HSE06 ΔSCF on r2SCAN geometries gives the Sn–Mg complex (Sn_{Zn}–Mg_{Zn}) in wurtzite zinc monoxide (charge +2, atom: Sn with 4 O at 1.97 to 1.99 Å, part of the defect) (remark: such values missed their lab check, which had only other elements) a Sn 3d binding energy minus that of tin substituting for zinc in charge state +2 of 0.00 eV.
a mean-field microkinetic model on RPBE//rev-vdW-DF2 (worse than guessing on published processes) gives Ru growth on Ru(10-15) by thermal ALD, half-cycle A: Ru(tmm)(CO)₃, half-cycle B: N₂H₄ (doses: 10 Pa for 2 s then 100 Pa for 10 s, with 5 s purges, tmm: trimethylenemethane) (remark: this model missed its lab check; every site acts as a step edge in the model; the precursor already loosens a ligand as it lands; the model has no sink for the precursor's carbon, so any that stays limits growth) a T_min of the ALD window (scan range 50–400 °C) of 400 °C.
r2SCAN + transition-state theory with r2SCAN vibrations predicts that RhSi (rhodium monosilicide) (Pnma) (0.2 at% Rh above stoichiometry) (remark: this method missed its lab check on diffusion in compounds; a lower path may exist) has an Arrhenius activation energy of the b-axis mass-transport diffusion coefficient of complete formula units (not a tracer coefficient) at 300 °C of 1.43 eV, a log10 of the mass-transport (not tracer) diffusion coefficient of whole formula units in cm²/s at 100 °C along the b axis of -23.7, a log10 of the mass-transport (not tracer) diffusion coefficient of whole formula units in cm²/s at 300 °C along the b axis of -17.0, a log10 of the mass-transport (not tracer) diffusion coefficient of whole formula units in cm²/s at 400 °C along the b axis of -15.1, a pre-exponential factor of the net-transport (non-tracer) diffusion coefficient of whole formula units along the b axis of 4e-05 cm²/s and a pressure-derived activation volume Va of the formula-unit mass-transport diffusivity (non-tracer), along [010] of 0.70 atomic volumes.
PBE0-D3(BJ) gives the gas-phase reaction MoCl4(PMe3)2 → MoCl4(PMe3) + PMe3 (remark: this method missed its lab check) a bond dissociation enthalpy at 298 K of 134.6 kJ mol⁻¹ and an entropy of reaction, ΔS_rxn (T = 298 K, P = 1 bar) of 157 J/(mol K).
PBEsol on HSE06 geometries gives a Zr-on-Hf substitution in monoclinic hafnium(IV) oxide (charge -1, spin 1/2, about C1 symmetry, nucleus: Hf with 7 O at 2.06 to 2.25 Å, 3.41 Å from the atom with the most spin) (remark: hardly checked against measurements for such a metal; the orbital term is left out, and may be large; the isotropic part lacks core polarization) a ¹⁷⁷Hf isotropic hyperfine parameter a_iso of 12.4 MHz and a dipolar ¹⁷⁷Hf hyperfine coupling constant T (A∥ = a_iso + 2T) of -0.99 MHz.
PBE0-D3(BJ) predicts that gaseous TaCl4(hfac) (hfac: hexafluoroacetylacetonato) has a shortest center-to-ligand Ta-Cl distance of 2.269 Å, a longest tantalum-chlorine distance from centre to ligand of 2.319 Å, a R(Ta-O), central atom-ligand of 2.097 Å, an intrinsic atomic orbital partial charge on the central tantalum of 1.43 e and a q(Ta) of the central atom from Bader analysis of 2.78 e.
r2SCAN on r2SCAN+rVV10 geometries predicts that a surface O atom (bonded to 2 Al, and to Al of the adsorbate; level with the adsorbate-free surface's top heavy atom) beside the adsorbed product of the step O-AlCl2* + H2O → O-AlCl(OH)* + HCl (earlier: AlCl3 monomer binds at O-H and loses Cl as HCl) on hydroxylated α-Al₂O₃(0001) surface with 15.3 bridging OH groups per nm² (coverage = 0.73/nm2) (remark: the product may have lower forms) has a ground-state partial charge on O from Bader analysis of -1.65 e and a net Bader charge of the core-ionized oxygen atom, core-hole charge included of -0.93 e.
RPBE on r2SCAN geometries gives vacancy-mediated migration of Co in MoP (molybdenum monophosphide) (P-6m2) (substitutional on the Mo site, paired with a Mo vacancy, chemical potentials limited by the elemental phases or spontaneous vacancy formation, competing compounds neglected) (remark: the same calculation in r2SCAN missed its lab check; diffusion in real samples may be far faster) an activation energy of diffusion with equilibrium vacancies, Mo-rich of 5.59 eV and an activation energy of diffusion with equilibrium vacancies, P-rich of 4.33 eV.
ωB97X-D3(BJ) predicts that gaseous Pd(OAc)2⁺ (doublet, cation of: bis(acetato)palladium) has a ZPE of 2.827 eV.
transition-state theory on ωB97M-V//r2SCAN+rVV10 predicts that the reaction O-H* + Hf(NMe2)4 → O-Hf(NMe2)3* + HNMe2 (with further changes of bonds; Hf(NMe2)4 = tetrakis(dimethylamido)hafnium) on amorphous Si2N2O with 1.7 NH2, 3.4 OH and 3.4 NH per nm² (1.18 nm² cell, gas at 10 Pa) (remark: r2SCAN+rVV10 missed its lab check on sticking probabilities; crowded by its periodic images; its edge-sharing tetrahedra may be unusually reactive; one patch of a glass that a learned potential made; the adsorbed molecule has a nearly broken bond; the slab has a lower form; with estimated vibrations) has an Arrhenius activation energy at 250 °C, relative to the adsorbed state of 0.10 eV and a log10 of the rate constant from the adsorbed state in s⁻¹ at 250 °C of 10.3.
r2SCAN+rVV10 predicts that the reaction Si-O + H2 → Si-H + H-O of one molecule with one Si-O bond in HfSiO₄ in non-crystalline form (for cleavage of an individual 1.59 Å Si–O bond chosen for a low-lying transition state, target Si bearing 4 O, departing O shared by 1 Si and 1 Hf, bridging angle 103°) (remark: a learned potential made the glass; the attacked bond doesn't fully break) has a ZPE(TS) − ZPE(free gas) − ZPE(empty glass) of 0.11 eV.
CCSD(T)//PBE0-D3(BJ) predicts that the gas-phase reaction BCl2(OSiH3) → BCl2 + OSiH3 (remark: not checked against measurements) has a bond dissociation enthalpy at 298 K of 624.5 kJ mol⁻¹.
PBEsol gives a Ge-on-Al substitution in CuAl₂ (copper dialuminide) (I4/mcm) (remark: not checked against measurements) an E_f − E_f,min for Ge sites, Cu-rich limit bounded by zero native defect formation energy of 0.00 eV, an E_f − E_f,min for Ge sites, Al-rich limit bounded by zero native defect formation energy of 0.08 eV and a ΔEf relative to the most stable Ge site (midpoint chemical potentials) of 0.00 eV.
RPBE//rev-vdW-DF2 gives SiCl₂SiCl₃* on Si-terminated IrSi(011) (setting with b < a < c) (remark: the same calculation in rev-vdW-DF2 missed its lab check; some starts fell apart, so it may be short-lived) a ΔE_form with HCl, SiH₄ and H₂ gases as the energy reference of -3.72 eV.
rev-vdW-DF2 gives a CuAl(110) slab (C2/m) (outer planes as cut: Cu/Al/Al/Al at depths of 0.0/0.5/0.9/1.4 Å, axes: 12.1 × 4.1 × 6.9 Å) (remark: not checked against measurements) a vacuum work function of 4.49 eV.
r2SCAN+rVV10 predicts that monoclinic HfO₂, space group P21/c, doped with manganese (9.38% of cation sites) and containing 4.69% compensating oxygen vacancies (0 GPa, Hf₂₉Mn₃O₆₁ quasirandom supercell, single configuration) has an effective coordination number around Mn of 5.7, a mean bond length around Mn of 2.158 Å, an effective coordination number around Hf of 6.5, a mean bond length around Hf of 2.116 Å, an effective coordination number around O of 3.4 and a mean bond length around O of 2.120 Å.